Task: estimate the r²SCAN result for LiTl2CrF6 [P-3m1] (remark: the magnetic order is undecided).
Answer: largest atomic magnetic moment 2.41 Bohr magnetons, saturation magnetization 0.25 T and energy of the lowest non-ferromagnetic order relative to the ferromagnetic state 0.0 meV per magnetic atom

Task: estimate the r2SCAN+U result for Cr12Ni8Tl3RbCs4O48 [R3] (remark: the magnetic order is undecided).
Answer: largest atomic magnetic moment 1.70 Bohr magnetons, saturation magnetization 0.00 T and energy of the lowest non-ferromagnetic order relative to the ferromagnetic state -1 meV per magnetic atom

Q: What does r2SCAN+U give for VLi2O3 [Cc]?
A: The largest atomic magnetic moment is 0.79 Bohr magnetons, the saturation magnetization is 0.23 T and the energy of the lowest non-ferromagnetic order relative to the ferromagnetic state is 5 meV per magnetic atom.

Task: estimate the r²SCAN result for Mn3Fe3GaSiB [P-6].
Answer: largest atomic magnetic moment 3.01 Bohr magnetons, saturation magnetization 1.74 T, spin polarization ratio at the Fermi energy (absolute value) 27 % and energy of the lowest non-ferromagnetic order relative to the ferromagnetic state 31 meV per magnetic atom

Task: estimate the r²SCAN result for Fe2Dy2Te [P63/mmc] (remark: 4f moments left out).
Answer: largest atomic magnetic moment 1.88 Bohr magnetons, saturation magnetization 0.00 T, spin polarization ratio at the Fermi energy (absolute value) 0.00 % and energy of the lowest non-ferromagnetic order relative to the ferromagnetic state -7 meV per magnetic atom

Task: estimate the r²SCAN result for Sc4ZnN3 [P63/mmc].
Answer: largest atomic magnetic moment 0.04 Bohr magnetons, saturation magnetization 0.03 T and spin polarization ratio at the Fermi energy (absolute value) 42 %

Q: What does r²SCAN give for Sc3Ti3Fe5Cu3Sn4Sb2 [P3m1]?
A: The largest atomic magnetic moment is 2.18 Bohr magnetons, the saturation magnetization is 0.00 T, the spin polarization ratio at the Fermi energy (absolute value) is 0.00 % and the energy of the lowest non-ferromagnetic order relative to the ferromagnetic state is -16.9 meV per magnetic atom.

Q: What does r2SCAN+U give for Sr4V4O11 [Pm]?
A: The largest atomic magnetic moment is 1.34 Bohr magnetons, the saturation magnetization is 0.30 T and the energy of the lowest non-ferromagnetic order relative to the ferromagnetic state is 1 meV per magnetic atom.

Q: What does r2SCANh give for Cs4KBaNi6O12 [P-1]?
A: The largest atomic magnetic moment is 1.61 Bohr magnetons, the saturation magnetization is 0.00 T and the energy of the lowest non-ferromagnetic order relative to the ferromagnetic state is -16 meV per magnetic atom.

Q: What does r2SCAN+U give for FeMg2SbO6 [R3]?
A: The largest atomic magnetic moment is 3.98 Bohr magnetons, the saturation magnetization is 0.00 T and the energy of the lowest non-ferromagnetic order relative to the ferromagnetic state is -6 meV per magnetic atom.

Q: What does r²SCAN give for gadolinium metaborate [C2/c] (remark: the magnetic order is undecided)?
A: The largest atomic magnetic moment is 6.88 Bohr magnetons, the saturation magnetization is 0.83 T and the energy of the lowest non-ferromagnetic order relative to the ferromagnetic state is 0.0 meV per magnetic atom.

Q: What does r²SCAN give for CoAg3 [P4/nmm] (remark: the magnetic order is undecided)?
A: The largest atomic magnetic moment is 2.12 Bohr magnetons, the saturation magnetization is 0.36 T, the spin polarization ratio at the Fermi energy (absolute value) is 40 % and the energy of the lowest non-ferromagnetic order relative to the ferromagnetic state is 0.0 meV per magnetic atom.